Crystal  Space group  System  observed  Functional  Compression modulus [GPa]
cubic NdHfN₂  Fd3̄m, No. 227  -  -  GGA-PBE  197
hexagonal Zr₂Al₃C₄  P6₃/mmc, No. 194  -  Zr2Al3C4 (P63mc): bulk modulus = 195 GPa (ceramic)  r²SCAN  201
monoclinic RbKPtC₂  P2₁/m, No. 11  -  -  r2SCAN+rVV10  44
rhombohedral NaMgVO₄  R3̄, No. 148  -  -  r2SCAN+rVV10  75
Cr2Os3O10  P42/mnm  -  -  r2SCAN+U  247
orthorhombic Cs₂ZrO₃  Cmcm, No. 63  -  -  r2SCAN+rVV10  51
monoclinic Tb₂FeSi₂  C2/m, No. 12  -  -  r²SCAN  92
GdPt5  F-43m  -  -  GGA-PBE  184
PbPdF4  I4/mcm  -  -  r²SCAN  75
EuSc4S5  R-3m  -  -  r²SCAN  94
antifluorite Rb2S  Fm-3m  -  -  r2SCAN+rVV10  19
perovskite LaLuO₃  -  ISPIN = 1  -  r²SCAN  155
hexagonal YRh₃B₂  P6/mmm, No. 191  ISPIN = 1  -  r²SCAN  225
hexagonal Li₃Mg₂Zr₂B₂  P6̄m2, No. 187  -  -  r²SCAN  44
tetragonal BaMg₂F₆  P4/mmm, No. 123  -  -  r²SCAN  77
tetragonal ScOsIr₂  P4/mmm, No. 123  -  -  r²SCAN  269
HfMo2N  P4/nmm  -  -  r²SCAN  265
NaTl2CoCl6  Fm-3m  no spin  -  r2SCAN+rVV10  34
tetragonal Pt₃Ge  P4/mbm, No. 127  -  -  r²SCAN  224
PmMgAg2  Fm-3m  -  -  r²SCAN  68
cubic Cs₂RbBiF₆  Fm3̄m, No. 225  -  -  r²SCAN  29
tetragonal ZrTiBi  I4/mmm, No. 139  -  -  GGA-PBE  104
orthorhombic RbAuO₂  Cmcm, No. 63  -  -  r²SCAN  32
LaMnAsO6  P312  -  -  r²SCAN  165
tetragonal CeZr₂O₆  P4₂/nmc, No. 137  -  -  r²SCAN  176
cubic Ti₃VC₄  Pm3̄m, No. 221  -  -  r²SCAN  277
rhombohedral NaAu₃Tl₂As₂  R3m, No. 160  ISPIN = 1  -  r2SCAN+rVV10  40
kagome Fe₃Sn₂  -  -  -  r²SCAN  82
hexagonal ordered Zr₀.₅Ti₀.₅B₂  P6/mmm, No. 191  -  -  GGA-PBE  244
orthorhombic LiC₂N₃  Cmc2₁, No. 36  -  -  r²SCAN  317
hexagonal Au₂Ga₃  P6₃/mmc, No. 194  -  -  r²SCAN  97
rhombohedral Sr₂Zn₂SnN₄  R3̄m, No. 166  -  -  r2SCAN+rVV10  136